| formula | functional | remark | result |
|---|---|---|---|
| CCCHO* dissociation into HCO* and C2* on Ir(100) | optB88-vdW//rev-vdW-DF2 | not checked against measurements | reaction energy (each species adsorbed separately) 0.06 eV |
| oxidative addition RhH(PF3)3(g) + Si2H6(g) → RhH(SiH3)2(PF3)3(g) | transition-state theory with Eckart tunneling on PBE0-D3(BJ)//ωB97X-D3(BJ) | the same calculation in ωB97M-V missed its lab check on rates; overstated, as the saddle lies below the reactants; may be far slower at low pressure | log10 of the rate constant in cm³ molecule⁻¹ s⁻¹ (100 °C, high-pressure limit) -14.5; log10 of the rate constant in cm³ molecule⁻¹ s⁻¹ (200 °C, high-pressure limit) -14.7; log10 of the rate constant in cm³ molecule⁻¹ s⁻¹ (300 °C, high-pressure limit) -14.7; log10 of the rate constant in cm³ molecule⁻¹ s⁻¹ (400 °C, high-pressure limit) -14.8 |